Computed values

a-InGaZnO4 at a low density of 5.24 g/cm³, O atom (bonded to 2 In and 2 Zn; 3.53 Å from the defect) at an O vacancy with one H 2.3 Å away (charge +1; as H on metal; the missing O was bonded to 1 In, 1 Ga and 1 Zn; the metals nearest to the vacant site are In at 2.1 Å, Zn at 2.4 Å, Ga at 3.3 Å, In at 3.5 Å and Zn at 3.7 Å) by r2SCAN meta-GGA (remark: such values missed their lab check; a learned potential made the glass; includes a lasting rearrangement of the glass) => ¹⁷O NMR quadrupolar coupling parameter C_Q -1.75 MHz, electric field gradient asymmetry parameter 0.56